Simulation summary

tetragonal TaCo4Al3 (space group I4/mmm, no. 139) by r²SCAN → largest local moment 0.77 Bohr magnetons, saturation magnetization 0.27 T, magnitude of the spin polarisation of the Fermi-level density of states 45 %, magnetic energy difference ΔE = E_other − EFM (lowest-energy other order) 19 meV per magnetic atom
triclinic Ag16Ge7SiO24 (space group P1, no. 1) by HSE06 → E_f -0.96 eV per atom
monoclinic CdGa2Se2S2 (space group C2, no. 5) by r2SCAN+rVV10 → elongation of the equilibrium crystal habit 1.04, flatness of the crystal's equilibrium form 1.067
monoclinic Hf2Ti3Si4 (space group P21/c, no. 14) by r²SCAN → mass density 7.12 g/cm^3, energy relative to the most stable decomposition products -71 meV per atom, cohesive energy per atom 5.97 eV per atom, N(EF) 0.53 per eV per atom